We ran r2SCAN+rVV10 on Y4Zr3O12 (P-1) and found that its B_0 is 172 GPa.
When O9Ra3Y4 (R32, #155) is calculated with an optimally tuned hybrid (PBE-based, with a spin-orbit correction), the theoretical lowest direct band gap minus fundamental band gap from the optimally tuned hybrid is 0.02 eV.
When CoSi2Ta2 (C2/m, #12) is calculated with r2SCAN, the volumetric mass density is 11.37 g/cm^3, the energy relative to competing phases is 37 meV/atom, the E_coh is 6.59 eV atom⁻¹ and the density of states at the Fermi level is 0.28 per eV per atom.
We ran anisotropic Eliashberg theory in r2SCAN on Ga2S (P-3m1) and found that its r2SCAN superconducting critical temperature from the anisotropic Eliashberg equations with any spin–orbit coupling (SOC) correction applied is 6.9 K.
We ran r2SCAN+rVV10 on MoTa2Ti (Immm, #71) and found that its shear modulus of elasticity is 75 GPa and its Young's modulus is 199 GPa.
We ran r2SCAN on Fe3Ni12Rh (P4/mmm, #123) and found that its volumetric mass density is 9.20 g/cm^3, its energy relative to competing phases is 15 meV/atom, its E_coh is 4.77 eV atom⁻¹ and its density of states at the Fermi level is 0.80 per eV per atom.
When the V_{Co}^{0} defect in Co8Hf3Mn (R3m, #160) (Co-rich chemical potentials) is calculated with r2SCAN, the defect formation enthalpy ΔH_f is 2.05 eV.
We ran r2SCANh on CaW2O6 (Pnma) (no spin) and found that its mean atomic volume is 12.5 Å^3/atom.
We ran r2SCAN on Lu2MnSe4 spinel and found that its shear modulus of elasticity is 23 GPa and its Young's modulus is 61 GPa.
We ran Boltzmann equation in r2SCAN+rVV10 on Ag2CdGa2S8Zn3 (P1, #1) and found that its proportion of κ_lat due to interband phonon tunnelling at room temperature (r2SCAN with vdW interactions) is 4.16 %, its max/min LTC anisotropy at room temperature (DFT-r2SCAN + BTE) is 1.14, its smallest principal value of the lattice thermal conductivity tensor at room temperature from the Boltzmann transport equation with r²SCAN is 2.73 W/m·K, its r2SCAN+vdW average phonon linewidth-to-frequency ratio at room temperature is 1.8 % and its average lattice thermal conductivity at room temperature from the Boltzmann transport equation with r2SCAN is 2.92 W/m·K.
When Al2CTe (I-42d) is calculated with r2SCAN+rVV10, the ΔH_f is -0.26 eV atom⁻¹.
We ran r2SCAN on Bi6IrO12 (R-3, #148) and found that its net magnetic moment μ is 0.00 μ_B/atom.
We ran r2SCAN+rVV10 on YTeBr (Pmmn) and found that its B_0 is 24 GPa.
When Hf3NPt (Pnma, #62) is calculated with r2SCAN, the shear modulus of elasticity is 74 GPa and the Young's modulus is 197 GPa.
When the B4VY (211) surface (Pbam, #55) is calculated with r2SCAN, the surface formation energy is 2.46 J/m².
We ran phonons alone in PBEsol, at 300 K on B2V3 (P4/mbm, #127) and found that its electron mean free path at room temperature is 15.8 nm.
When the Ge2Nd2Zn15 (10-11) surface (R-3m, #166) is calculated with r2SCAN, the surface formation energy is 1.01 J/m².
When Hf2Te3 (R-3, #148) is calculated with r2SCAN+rVV10, the plasma energy along the a direction is 3.26 eV, the ω_p,b is 3.26 eV, the intraband plasma frequency for c-axis polarisation is 0.78 eV and the maximum plasma frequency over all directions is 3.26 eV.
When rock-salt magnesium sulphide (Fm-3m, #225) is calculated with AMSET without the carriers' screening of phonons (r2SCAN's bands fitted to HSE06's, with spin-orbit coupling), the polar optical phonon (POP) fraction of intrinsic hole scattering at 900 K is 94 %, the ratio of the maximum p-type power factor along the best axis to the worst-axis power factor at the same carrier concentration (AMSET, 900 K) is 1.0, the p-type PF_max (AMSET, best axis, 900 K) is 13.8 μW/(cm K²), the electrical conductivity σ computed with AMSET for 10¹⁹ cm⁻³ hole doping at 900 K is 4 S/cm and the AMSET carrier mobility at a p-type doping level of 10¹⁹ cm⁻³ and T = 900 K is 2 cm²/(V s).
We ran phonons alone in r2SCAN, at 300 K on CSeTi3 (Cmcm, #63) and found that its r2SCAN electron mean free path at room temperature, including any spin-orbit correction is 4.5 nm and its ρ_ph(300 K) is 62.13 uOhm cm.
When LuGaO3 (P63cm) is calculated with r2SCAN+rVV10, the static ε_r is 11.9.
We ran r2SCAN on GeSe4Zn2 (I-4, #82) and found that its volumetric mass density is 5.16 g/cm^3, its energy relative to competing phases is 16 meV/atom and its E_coh is 3.03 eV atom⁻¹.
When BeHg3Se4 (I-42m, #121) is calculated with TASK, the theoretical E_g^dir − E_g (TASK) is 0.00 eV.
We ran r2SCAN+U on CaLaFeWO6 (P1) and found that its ΔH_f is -2.76 eV atom⁻¹.
When calcite-type GaBO3 (R-3c) is calculated with r2SCAN, the lattice thermal conductivity along the most conductive direction at room temperature (r2SCAN) is 17.51 W/m·K.
We ran r2SCAN on AlGe3Hf2 (Amm2, #38) and found that its net magnetic moment μ is 0.00 μ_B/atom.
When Fe3IrNb2 (P63/mmc, #194) is calculated with r2SCAN, the mean atomic volume is 14.3 Å^3/atom.
When Ti3V (Cmcm, #63) is calculated with r2SCAN, the shear modulus of elasticity is 39 GPa and the Young's modulus is 104 GPa.
We ran r2SCAN+rVV10 on the BiLiSnTe3 (10-12) surface (P3m1, #156) and found that its surface formation energy is 0.35 J/m².
We ran Boltzmann equation in the hybrid HSE06 on O10Ru3Sr2 (C2, #5) (remark: without scattering by spins, k-mesh untested) and found that its ratio of the largest to the smallest principal lattice thermal conductivity at room temperature calculated with the HSE06 hybrid functional is 2.45, its HSE06 lattice thermal conductivity along the least conductive direction at room temperature is 1.40 W/m·K and its mean phonon thermal conductivity at room temperature from Boltzmann transport with the HSE06 hybrid functional is 2.66 W/m·K.
When the (012) surface of Pd4GeSb (Pnma) is calculated with r2SCAN, the surface formation energy is 1.04 J/m².
We ran r2SCAN on CrB-type NiPr and found that its second-highest principal plasma energy divided by the highest is 0.89, its solar absorptivity of a planar surface is 40 %, its luminous transmittance in daylight (10 nm film) is 18.3 %, its plasmonic quality factor −ε_1/ε_2 at 555 nm is 0.12, its R(555 nm) is 59 % and its absolute reflectance anisotropy between polarizations at 555 nm is 2 points.